First-principles data

crystal	case	theory	remark	⁶⁷Zn Fermi contact coupling constant [MHz]	smallest-magnitude principal component of the zinc-67 hyperfine interaction [MHz]	intermediate-magnitude principal component of the zinc-67 hyperfine interaction [MHz]	⁶⁷Zn hyperfine coupling Azz (largest-magnitude principal value) [MHz]
amorphous Ga-Zn-O with Ga:Zn = 2:1	Zn atom (neighbours O at 1.95, 1.96, 2.03 and 2.46 Å; nearest metal Zn at 3.01 Å; 2.07 Å from the defect) at an O vacancy with one H 3.0 Å away (charge 0; as H on metal; the missing O was bonded to 2 Ga and 2 Zn; the metals nearest to the vacant site are Ga at 1.9 Å, Zn at 2.1 Å, Ga at 2.1 Å, Zn at 3.2 Å and Ga at 3.2 Å)	LAK on r2SCAN geometries	not checked against measurements; a learned potential made the glass; the isotropic part lacks core polarization; this form is never the stable one in HSE06	44.2	40.8	41.2	50.5
amorphous Ga-Zn oxide (Ga:Zn = 1:5)	Zn atom (neighbours O at 1.91, 1.92 and 1.98 Å; nearest metal Zn at 2.60 Å; 1.93 Å from the defect) at an O vacancy holding one H (charge 0; as H on metal; the missing O was bonded to 4 Zn; nearest metals Zn at 1.9 Å, Zn at 1.9 Å, Zn at 2.2 Å, Zn at 2.7 Å and Zn at 2.9 Å)	HSE06 on r2SCAN geometries	not checked against measurements; a learned potential made the glass; it may ionize in a larger cell; the isotropic part lacks core polarization; this form is never the stable one in HSE06	240	228	231	261
amorphous Ga-Zn-O with Ga:Zn = 1:1	Zn atom (neighbours O at 1.93, 2.02 and 2.02 Å; nearest metal Zn at 2.65 Å; 1.85 Å from the defect) at an O vacancy holding one H (charge 0; as H on metal; the missing O was bonded to 1 Ga and 3 Zn; nearest metals Zn at 1.8 Å, Ga at 1.9 Å, Zn at 1.9 Å, Zn at 2.0 Å and Zn at 3.7 Å)	LAK on r2SCAN geometries	not checked against measurements; a learned potential made the glass; it may ionize in a larger cell; the isotropic part lacks core polarization; this form is never the stable one in HSE06	365	353	353	389
amorphous Ga-Zn-O with Ga:Zn = 1:2	Zn atom (neighbours O at 1.97 and 1.97 Å; H at 1.62 Å; nearest metal Ga at 2.74 Å; 1.22 Å from the defect) at an O vacancy holding one H (charge 0; as H on metal; the missing O was bonded to 1 Ga and 2 Zn; nearest metals Zn at 1.2 Å, Ga at 1.7 Å, Zn at 2.5 Å, Zn at 3.3 Å and Ga at 3.4 Å)	HSE06 on r2SCAN geometries	not checked against measurements; a learned potential made the glass; it may ionize in a larger cell; the isotropic part lacks core polarization; this form is never the stable one in HSE06	50.3	38.0	42.0	71.0
amorphous InGaZnO_x (In/Ga/Zn molar ratio 1/3/6)	Zn atom (neighbours O at 1.90 and 1.92 Å; H at 1.75 Å; nearest metal Zn at 2.69 Å; 1.54 Å from the defect) at an O vacancy holding one H (charge 0; as H on metal; the missing O was bonded to 1 Ga and 3 Zn; nearest metals Zn at 1.5 Å, Zn at 1.9 Å, Zn at 2.3 Å, Ga at 2.5 Å and In at 3.6 Å)	LAK on r2SCAN geometries	not checked against measurements; a learned potential made the glass; it may ionize in a larger cell; the isotropic part lacks core polarization; this form is never the stable one in HSE06	246	232	235	270
amorphous In-Zn-O with In:Zn = 1:2	Zn atom (neighbours O at 2.00, 2.03, 2.13, 2.18 and 2.23 Å; nearest metal Zn at 2.59 Å; 1.83 Å from the defect) at an O vacancy with one H 2.7 Å away (charge 0; as H on metal; the missing O was bonded to 1 In and 3 Zn; the metals nearest to the vacant site are Zn at 1.8 Å, Zn at 1.9 Å, Zn at 1.9 Å, In at 2.6 Å and In at 2.9 Å)	LAK on r2SCAN geometries	not checked against measurements; a learned potential made the glass; it may ionize in a larger cell; the isotropic part lacks core polarization; this form is never the stable one in HSE06	20.7	15.4	18.9	27.9
amorphous InGaZnO4 of low density (4.75 g/cm³)	Zn atom (neighbours O at 1.86, 1.88 and 1.91 Å; nearest metal Ga at 3.06 Å; 4.64 Å from the defect) at an O vacancy with two H 3.0 Å away (charge +1; as H2; the missing O was bonded to 1 Ga and 2 Zn; the metals nearest to the vacant site are Ga at 1.8 Å, Zn at 2.6 Å, Zn at 2.8 Å, In at 3.1 Å and Ga at 3.7 Å)	r²SCAN	not checked against measurements; a learned potential made the glass; the structure isn't a minimum in HSE06; the isotropic part lacks core polarization; this form is never the stable one in HSE06	20.1	19.2	20.0	21.3
amorphous In-Zn-O with In:Zn = 1:3	Zn atom (neighbours O at 1.88, 1.90 and 1.96 Å; nearest metal Zn at 2.58 Å; 2.14 Å from the defect) with the most spin in its sphere at an O vacancy holding one H (charge 0; as H on metal; the missing O was bonded to 1 In and 3 Zn; nearest metals Zn at 1.6 Å, In at 2.1 Å, Zn at 2.1 Å, Zn at 2.1 Å and Zn at 3.1 Å)	LAK on r2SCAN geometries	not checked against measurements; a learned potential made the glass; it may ionize in a larger cell; the isotropic part lacks core polarization; this form is never the stable one in HSE06	145	133	136	166